When K2Cr2GeS6 (space group C2/m, monoclinic) is calculated with r2SCAN shifted to the HSE06 gap, the computed onset above band gap is 0.24 eV, the onset of direct absorption at 10 per μm is 2.74 eV, the direct absorption at 589 nm is 0.00 per μm and the efficiency of an ideal solar cell 0.5 μm thick by direct absorption is 12.3 %.
When Ba8H2As4O (space group I4/mmm, tetragonal) is calculated with r2SCAN+rVV10 shifted to the HSE06 gap, the computed onset above band gap is 0.03 eV, the onset of direct absorption at 10 per μm is 2.34 eV, the direct absorption at 589 nm is 7.0 per μm and the efficiency of an ideal solar cell 0.5 μm thick by direct absorption is 31.0 %.
We ran r2SCAN shifted to the HSE06 gap on CaAgAs (space group P6_3mc, hexagonal) and found that its computed onset above band gap is 0.04 eV, its onset of direct absorption at 10 per μm is 2.01 eV, its direct absorption at 589 nm is 13 per μm and its efficiency of an ideal solar cell 0.5 μm thick by direct absorption is 14.8 %.
We ran r2SCAN shifted to the HSE06 gap on FeP4 (space group C222_1, orthorhombic) and found that its computed onset above band gap is 0.39 eV, its onset of direct absorption at 10 per μm is 2.62 eV, its direct absorption at 589 nm is 0.00 per μm and its efficiency of an ideal solar cell 0.5 μm thick by direct absorption is 14.2 %.
When Cs3La2ErTe6 (space group C2/m) is calculated with r2SCAN+rVV10 shifted to the HSE06 gap (remark: 4f levels left out), the computed onset above band gap is 0.60 eV, the onset of direct absorption at 10 per μm is 2.82 eV, the direct absorption at 589 nm is 0.00 per μm and the efficiency of an ideal solar cell 0.5 μm thick by direct absorption is 6.7 %.
We ran r2SCAN+rVV10 shifted to the HSE06 gap on RbNa2Au3As2 (space group R-3m, rhombohedral) and found that its computed onset above band gap is 0.05 eV, its onset of direct absorption at 10 per μm is 1.34 eV, its direct absorption at 589 nm is 45 per μm and its efficiency of an ideal solar cell 0.5 μm thick by direct absorption is 18.8 %.
We ran r2SCAN+U shifted to the HSE06 gap on CaV2O4 (space group R3m, rhombohedral) and found that its computed onset above band gap is 0.15 eV, its onset of direct absorption at 10 per μm is 3.42 eV, its direct absorption at 589 nm is 0.00 per μm and its efficiency of an ideal solar cell 0.5 μm thick by direct absorption is 6.9 %.
When CsKNbSe2S (space group C2/m, monoclinic) is calculated with r2SCAN+rVV10 shifted to the HSE06 gap, the computed onset above band gap is 0.28 eV, the onset of direct absorption at 10 per μm is 3.41 eV, the direct absorption at 589 nm is 2.2 per μm and the efficiency of an ideal solar cell 0.5 μm thick by direct absorption is 15.8 %.
When MoTeS (space group P63mc) is calculated with r2SCAN+rVV10 shifted to the HSE06 gap, the computed onset above band gap is 0.85 eV, the onset of direct absorption at 10 per μm is 1.89 eV, the direct absorption at 589 nm is 25 per μm and the efficiency of an ideal solar cell 0.5 μm thick by direct absorption is 11.4 %.
When Na2Mg2BiAs (space group P4mm, tetragonal) is calculated with r2SCAN+rVV10 shifted to the HSE06 gap, the computed onset above band gap is 0.15 eV, the onset of direct absorption at 10 per μm is 2.37 eV, the direct absorption at 589 nm is 6.2 per μm and the efficiency of an ideal solar cell 0.5 μm thick by direct absorption is 23.5 %.
We ran r2SCAN shifted to the HSE06 gap on CaZnAs (space group C2/m, monoclinic) and found that its computed onset above band gap is 0.85 eV, its onset of direct absorption at 10 per μm is 1.77 eV, its direct absorption at 589 nm is 26 per μm and its efficiency of an ideal solar cell 0.5 μm thick by direct absorption is 2.0 %.
When BaNiAtO6 (space group C2, monoclinic) is calculated with r2SCAN+U shifted to the HSE06 gap, the computed onset above band gap is 0.00 eV, the onset of direct absorption at 10 per μm is 3.20 eV, the direct absorption at 589 nm is 0.00 per μm and the efficiency of an ideal solar cell 0.5 μm thick by direct absorption is 15.8 %.
We ran r2SCAN+rVV10 shifted to the HSE06 gap on Hg2RuBr8 (space group P-1, triclinic) and found that its computed onset above band gap is 0.01 eV and its onset of direct absorption at 10 per μm is 1.41 eV.
When KNa2MnS4 (space group I-42m, tetragonal) is calculated with r2SCAN+rVV10 shifted to the HSE06 gap, the computed onset above band gap is 0.22 eV, the onset of direct absorption at 10 per μm is 2.16 eV, the direct absorption at 589 nm is 6.1 per μm and the efficiency of an ideal solar cell 0.5 μm thick by direct absorption is 20.7 %.
When SrSn2Se4 (space group I222) is calculated with r2SCAN+rVV10 shifted to the HSE06 gap, the computed onset above band gap is 0.42 eV, the onset of direct absorption at 10 per μm is 1.94 eV, the direct absorption at 589 nm is 46 per μm and the efficiency of an ideal solar cell 0.5 μm thick by direct absorption is 18.8 %.
We ran r2SCAN+U shifted to the HSE06 gap on KCr(CO3)(PO4) (space group P2_1, monoclinic) and found that its computed onset above band gap is 0.11 eV, its onset of direct absorption at 10 per μm is 2.65 eV, its direct absorption at 589 nm is 0.00 per μm and its efficiency of an ideal solar cell 0.5 μm thick by direct absorption is 13.8 %.
We ran r2SCAN shifted to the HSE06 gap on NaFeNbS3 (space group P2_1/m, monoclinic) and found that its computed onset above band gap is 0.42 eV, its onset of direct absorption at 10 per μm is 1.31 eV, its direct absorption at 589 nm is 23 per μm and its efficiency of an ideal solar cell 0.5 μm thick by direct absorption is 20.2 %.
When Ti4O7 (space group P1, triclinic) is calculated with r2SCAN+U shifted to the HSE06 gap, the computed onset above band gap is 0.03 eV, the onset of direct absorption at 10 per μm is 1.36 eV, the direct absorption at 589 nm is 25 per μm and the efficiency of an ideal solar cell 0.5 μm thick by direct absorption is 32.0 %.
We ran r2SCAN+rVV10 shifted to the HSE06 gap on CsCuCl3 (space group C2/m) and found that its computed onset above band gap is 0.12 eV, its onset of direct absorption at 10 per μm is 2.83 eV, its direct absorption at 589 nm is 0.00 per μm and its efficiency of an ideal solar cell 0.5 μm thick by direct absorption is 9.4 %.
We ran r2SCAN+rVV10 shifted to the HSE06 gap on AlS (space group C2/m) and found that its computed onset above band gap is 0.34 eV, its onset of direct absorption at 10 per μm is 3.27 eV, its direct absorption at 589 nm is 0.00 per μm and its efficiency of an ideal solar cell 0.5 μm thick by direct absorption is 11.6 %.
We ran r2SCAN shifted to the HSE06 gap + SOC on W2MoTe2Se4 (space group P3m1, trigonal) and found that its computed onset above band gap is 0.70 eV, its onset of direct absorption at 10 per μm is 1.75 eV, its direct absorption at 589 nm is 17 per μm and its efficiency of an ideal solar cell 0.5 μm thick by direct absorption is 10.9 %.
We ran r2SCAN+U+rVV10 shifted to the HSE06 gap on MnAuCl4 (space group C2/c, monoclinic) and found that its computed onset above band gap is 0.00 eV, its onset of direct absorption at 10 per μm is 0.97 eV, its direct absorption at 589 nm is 7.1 per μm and its efficiency of an ideal solar cell 0.5 μm thick by direct absorption is 31.0 %.
When K7O2I2Cl (space group I4/mmm, tetragonal) is calculated with r2SCAN+rVV10 shifted to the HSE06 gap, the computed onset above band gap is 0.14 eV, the onset of direct absorption at 10 per μm is 5.23 eV, the direct absorption at 589 nm is 0.00 per μm and the efficiency of an ideal solar cell 0.5 μm thick by direct absorption is 10.0 %.
We ran r2SCAN+rVV10 shifted to the HSE06 gap on Cs4RbNaBi2 (space group P-6m2) and found that its computed onset above band gap is 0.55 eV, its onset of direct absorption at 10 per μm is 1.39 eV, its direct absorption at 589 nm is 32 per μm and its efficiency of an ideal solar cell 0.5 μm thick by direct absorption is 2.7 %.
We ran r2SCAN+rVV10 shifted to the HSE06 gap on C16H18N4O4 (space group P-1, triclinic) and found that its computed onset above band gap is 0.35 eV, its onset of direct absorption at 10 per μm is 3.69 eV, its direct absorption at 589 nm is 0.00 per μm and its efficiency of an ideal solar cell 0.5 μm thick by direct absorption is 1.5 %.
When Au2CdAt4 (space group I-42m, tetragonal) is calculated with r2SCAN+rVV10 shifted to the HSE06 gap, the computed onset above band gap is 0.03 eV, the onset of direct absorption at 10 per μm is 2.37 eV, the direct absorption at 589 nm is 8.2 per μm and the efficiency of an ideal solar cell 0.5 μm thick by direct absorption is 27.3 %.
We ran r2SCAN+rVV10 shifted to the HSE06 gap on Cs4USe5 (space group I4) and found that its computed onset above band gap is 0.26 eV, its onset of direct absorption at 10 per μm is 2.09 eV, its direct absorption at 589 nm is 12 per μm and its efficiency of an ideal solar cell 0.5 μm thick by direct absorption is 15.8 %.
When RaSrP6 (space group Cm, monoclinic) is calculated with r2SCAN shifted to the HSE06 gap, the computed onset above band gap is 0.58 eV, the onset of direct absorption at 10 per μm is 2.22 eV, the direct absorption at 589 nm is 8.3 per μm and the efficiency of an ideal solar cell 0.5 μm thick by direct absorption is 14.6 %.
When Rb2NaGaSb2 (space group Ibam, orthorhombic) is calculated with r2SCAN+rVV10 shifted to the HSE06 gap, the computed onset above band gap is 0.32 eV, the onset of direct absorption at 10 per μm is 2.04 eV, the direct absorption at 589 nm is 14 per μm and the efficiency of an ideal solar cell 0.5 μm thick by direct absorption is 23.4 %.
We ran r2SCAN shifted to the HSE06 gap on CmHTe (space group P-6m2) and found that its computed onset above band gap is 0.31 eV, its onset of direct absorption at 10 per μm is 2.88 eV, its direct absorption at 589 nm is 0.00 per μm and its efficiency of an ideal solar cell 0.5 μm thick by direct absorption is 10.4 %.
We ran r2SCAN shifted to the HSE06 gap on ordered Cs0.75K0.25Au (space group Pmmm, orthorhombic) and found that its computed onset above band gap is 1.00 eV, its onset of direct absorption at 10 per μm is 2.17 eV, its direct absorption at 589 nm is 9.0 per μm and its efficiency of an ideal solar cell 0.5 μm thick by direct absorption is 7.6 %.
We ran r2SCAN shifted to the HSE06 gap on La5C2Cl9 (space group P-1, triclinic) and found that its computed onset above band gap is 0.03 eV, its onset of direct absorption at 10 per μm is 2.53 eV, its direct absorption at 589 nm is 0.00 per μm and its efficiency of an ideal solar cell 0.5 μm thick by direct absorption is 13.5 %.